Simulation summary

* FeV4O12 in P1: r²SCAN+U shortest V–O bond length 1.60 angstrom
* Cu2AlSnSe4 in I-42m: r2SCAN Pugh's ratio B/G 6.94, shear wave velocity 1.31 km s⁻¹, mean acoustic wave velocity 1.49 km s⁻¹, Debye temperature θ_D 154 K
* Ir2CoGe4 in C2/m: r2SCAN absolute value of eQV_zz/h at the iridium nucleus 358 MHz, highest Ir NQR frequency 182 MHz
* ZnCd2MgO4 in Imma, Zn on the Mg site, in the growth that favours it most: r²SCAN with HSE06 band edges formation energy with the Fermi level at midgap 0.12 eV
* W2C (111) on SiO2 (001) (P41212): r²SCAN+rVV10 (remark: this method failed a lab check: work of separation) work of separation 1.80 J m-2
* C15 Cu2Mg: OFR2 B_0 106 GPa; vs measured: bulk modulus 88.8 GPa (single crystal, 200 K, adiabatic, from single-crystal elastic constants)
* Pt(111) on Si3N4(10−10) (α-silicon nitride structure): r²SCAN+rVV10 (remark: this method failed its lab check) work of separation 2.09 J m-2, adhesion work (no more than twice the surface energy of the metal) 2.09 J m-2, equilibrium contact angle 90 °
* BiIrTe in P21/c: r²SCAN+rVV10 absolute value of eQV_zz/h at the iridium nucleus 120 MHz, highest Ir NQR frequency 65.5 MHz